Crystal  Space group  System  Functional  Remark  Result
amorphous mixed oxide of indium, gallium and zinc in the atomic proportions 1:1:2  -  O atom (bonded to 1 In, 1 Ga and 2 Zn at 1.92 to 2.20 Å), defect-free, quenched sample 2  r²SCAN  such values missed their lab check; a learned potential made the glass  oxygen-17 quadrupolar coupling C_Q 2.15 MHz; quadrupolar asymmetry parameter η_Q 0.58
cubic InP  No. 216  H at an interstitial site, charge -1  r²SCAN  -  Q_In (Bader, single atom at r = 2.1 Å from the defect centre) 0.90 e; Q_In (Bader, single atom at r = 2.4 Å from the defect centre) 0.87 e; average Bader charge of 2 In atoms 2.5 Å from the defect center 0.87 e; average Bader charge of 3 P atoms 3.0 Å from the defect center -0.81 e; average Bader charge of 3 P atoms 3.1 Å from the defect center -0.81 e; Q_P (Bader, single atom at r = 4.8 Å from the defect centre) -0.81 e
gas-phase dissociative ionization e⁻ + Mo(EtCp) → Mo⁺ + EtCp + 2 e⁻  -  -  PBE0-D3(BJ)//ωB97X-D3(BJ)  not checked against measurements  thermodynamic threshold (T = 0 K) 9.30 eV
CoSi  No. 198  -  r²SCAN  not checked against measurements  area-normalised bulk conductance in the ballistic limit ([10-1] direction, 300 K) 0.0659 ×10¹⁵ S/m²
gaseous Pb(NH2)2  -  -  PBE0-D3(BJ)  -  electric dipole moment 0.78 D; HOMO level -6.38 eV; calculated frontier orbital energy gap 5.00 eV; zero-point vibrational energy 126.6 kJ/mol; absolute entropy at 298 K (standard state) 323 J/(mol K); harmonic vibrational frequency of the most intense IR band 216 cm⁻¹
gas-phase reaction SiCl3(NEtMe) → SiHCl3 + MeN=CHMe  -  -  ωB97M(2)//PBE0-D3(BJ)  not checked against measurements  ΔH^‡(298 K), single step 290.0 kJ/mol
wurtzite AlN  No. 186  Na on the Al site, charge -2, atom: N with 3 Al at 1.80 to 1.81 Å and 1 Na at 2.17 Å, 2.2 Å from the defect  PBEsol ΔSCF on r2SCAN geometries  such values missed their lab check  change in nitrogen 1s binding energy from its perfect-crystal value -2.19 eV
Fe grown pseudomorphically on Pd(111)  -  1 monolayer  r2SCAN+rVV10  the slab's magnetism may be an artefact  work function Φ 4.63 eV; shortest interfacial bond length to substrate Pd 2.57 angstrom; Bader atomic charge averaged over the first layer 0.29 e; absolute value of the Hirshfeld-projected spin moment per atom, top layer 3.19 μ_B; d-band center of the top layer relative to the Fermi level -1.46 eV